Computed values

Q: What does r2SCAN give for MgSc2N [No. 194]?
A: The D(E) averaged from about 0.2 eV below to about 0.2 eV above E_F is 0.953 states/eV per atom.

Q: What does AM05 give for TaZrCN [No. 166]?
A: The D(E) averaged from about 0.2 eV below to about 0.2 eV above E_F is 0.292 states/eV per atom.

Task: estimate the PBEsol result for CuGaF4 [No. 215] (under an applied pressure of 4 GPa).
Answer: D(E) averaged from about 0.2 eV below to about 0.2 eV above E_F 1.293 states/eV per atom

Q: What does r2SCAN give for Ag4CuIn3 [P3m1] (-0.8% biaxial strain in the (11-20) plane)?
A: The D(E) averaged from about 0.2 eV below to about 0.2 eV above E_F is 0.271 states/eV per atom, the ΔE vs. the undeformed cell is 0.871 meV per atom and the half-trace of the in-plane stress tensor (compression negative) is -1.108 GPa.

Q: What does LDA give for GeSeTe [No. 156]?
A: The D(E) averaged from about 0.2 eV below to about 0.2 eV above E_F is 0.564 states/eV per atom and the average electron speed at the Fermi level is 9.452 10⁵ m/s.

Q: What does PBEsol+SOC give for NiRhAl2 [No. 225]?
A: The D(E) averaged from about 0.2 eV below to about 0.2 eV above E_F is 0.597 states/eV per atom.

Task: estimate the WC result for In5N2As2Sb [No. 8].
Answer: D(E) averaged from about 0.2 eV below to about 0.2 eV above E_F 0.121 states/eV per atom

Task: estimate the rev-vdW-DF2 result for zirconium triselenide [No. 63] ((010) biaxial strain, ε = -3%).
Answer: D(E) averaged from about 0.2 eV below to about 0.2 eV above E_F 0.258 states/eV per atom, ΔE vs. the undeformed cell 13.22 meV per atom and half-trace of the in-plane stress tensor (compression negative) -2.940 GPa